{"compound": "clean (0001) surface of ruthenium", "system": "surface Ru atom (bonded to 9 Ru, and to 2 C and Pt of the adsorbate; 0.2 Å above the adsorbate-free surface's top heavy atom) beside intact adsorbed Pt(MeCp)Me3, adsorbed at a surface density of 0.99 × 10¹⁴ per cm²", "method": "PBEsol ΔSCF on r²SCAN+rVV10 geometries", "remark": "its lab check passed, but had no case like this; partly dissociated, with a bond stretched by over 18%; at best metastable, as a reacted form is lower", "binding energy Eb of the ruthenium 3d5/2 level with respect to the Fermi energy after calibration to one experimental line [eV]": 279.80, "XPS chemical shift of Ru 3d5/2 from the substrate component [eV]": -0.19}